Simulation summary

formula	symmetry	system	method	remark	surface energy [J/m²]	measured
WSnO4	Cmmm	(100) surface, 13.6 Å film	RPBE	doubtful: it includes the strain energy of another functional's geometry	-0.7	-
bcc columbium	-	(3 1 1) surface plane, film 5.5 angstroms in thickness	PBEsol	-	2.8	Nb (Im-3m): mean surface energy = 2.1 J/m² (high temperature, near melting point)
AlBN2	R3m	(11-20) surface plane, film 4.3 angstroms in thickness	PET-OMAD-S (machine-learned potential)	-	1.7	-
TaGa2Al	I-4m2	(1 0 0) surface plane, film 7.6 angstroms in thickness	PET-OMat-S (machine-learned potential)	-	1.6	-
In2NAs	R3m	(11-20) surface plane, film 7.7 angstroms in thickness	PBEsol	-	0.4	-
silver subfluoride (Ag2F)	P-3m1	(10-10) surface, 7.6 Å film	MACE-MPA-0 (machine-learned potential)	-	0.6	-
zinc-blende mercury(II) selenide	F-43m	(1 1 0) surface plane, film 4.4 angstroms in thickness	PBE+D3(BJ)	doubtful: it includes the strain energy of another functional's geometry	0.3	-
Ti2CN	P4/mmm	(1 1 0) surface plane, film 8.6 angstroms in thickness	r²SCAN	-	1.6	-
zinc-blende gallium bismide	-	(1 1 0) surface plane, film 9.0 angstroms in thickness	r²SCAN	doubtful: it includes the strain energy of another functional's geometry	0.4	-
HfCoNiSi2	I-4m2	(1 0 0) surface plane, film 3.7 angstroms in thickness	LDA	doubtful: it includes the strain energy of another functional's geometry	2.6	-
InGaAl2O6	P-3m1	(10-10) surface, 5.5 Å film	PET-MAD-S 1.6+D3(BJ) (machine-learned potential)	-	1.3	-
AgCuF4	P21/c	(001) surface, 8.0 Å film	PET-MAD-S 1.6 (machine-learned potential)	-	0.2	-
IrNi2Cu	Pmmm	(1 1 0) surface plane, film 8.5 angstroms in thickness	MACE-MPA-0 (machine-learned potential)	-	1.8	-
MnCo2	P-3m1	(0001) surface, 17.9 Å film	PET-OMat-S (machine-learned potential)	-	2.2	-
Ta2TiC3	Immm	(0 1 0) surface plane, film 8.9 angstroms in thickness	WC	doubtful: it includes the strain energy of another functional's geometry	1.8	-
magnesium monoxide (MgO)	Fm-3m	(0 0 1) surface plane, film 8.3 angstroms in thickness	PBEsol	doubtful: it includes the strain energy of another functional's geometry	1.0	surface energy = 1.2 J/m² ((001) face, extrapolated to 0 K)